DFT results

Calculations on La₅As₄Sb (Immm) with TPSS yield a near-Fermi-level density of states (DOS, window half-width ≈ 0.2 eV) of 0.114 states/eV per atom.